First-principles data

According to PW91, Zr$_4$Co$_7$Ge$_6$ (zirconium cobalt germanide) (Im$\bar{3}$m) (+1.6% equibiaxial strain in (001)) has a density of states N(E) averaged over approximately E$_F$ ± 0.4 eV of 0.520 states/eV per atom. At the DFT (LDA) level, Co$_7$Ge$_4$ (cobalt germanide) (P$\bar{6}$m2) (+0.5% equibiaxial strain in (0001)) shows a density of states N(E) averaged over approximately E$_F$ ± 0.4 eV of 1.141 states/eV per atom, a DOS spin polarization near E$_F$ of -20.68 %, a maximum local spin moment of 0.755 μ_B, a strain energy E$_s$ of 0.829 meV per atom and a mean in-plane stress σ$_∥$ (positive = tensile) of 2.257 GPa. According to DFT-PBEsol, Ag$_5$Pb$_2$O$_6$ (silver lead oxide) (P$\bar{3}$1m) (strained +4.5% in shear between [0001] and [11$\bar{2}$0]) has a density of states N(E) averaged over approximately E$_F$ ± 0.4 eV of 0.110 states/eV per atom, a strain energy E$_s$ of 0.826 meV per atom and a τ$_{shear}$ of 0.397 GPa. According to DFT-r2SCAN, the Au-Cu-Sn compound Au$_2$CuSn$_3$ (P6$_3$/mmc) (-2.25% equibiaxial strain in (0001), other strain components zero) has a density of states N(E) averaged over approximately E$_F$ ± 0.4 eV of 0.315 states/eV per atom, a strain energy E$_s$ of 15.37 meV per atom and a mean in-plane stress σ$_∥$ (positive = tensile) of -5.137 GPa. According to DFT-r2SCAN, HfTi4Al2N7 (R3m) has a density of states N(E) averaged over approximately E$_F$ ± 0.4 eV of 0.298 states/eV per atom. At the DFT-PBE level, Hf3Nb3CN5 (P3m1) shows a density of states N(E) averaged over approximately E$_F$ ± 0.4 eV of 0.369 states/eV per atom. According to DFT (LDA), Pd$_2$NI (P4$_2$) has a density of states N(E) averaged over approximately E$_F$ ± 0.4 eV of 0.711 states/eV per atom. According to DFT-PBEsol, the Ag-Co-Sn compound Ag$_3$Co$_3$Sn$_2$ (R3m) (ferromagnetic order) has a density of states N(E) averaged over approximately E$_F$ ± 0.4 eV of 0.956 states/eV per atom, a DOS spin polarization near E$_F$ of -53.59 % and a maximum local spin moment of 1.310 μ_B.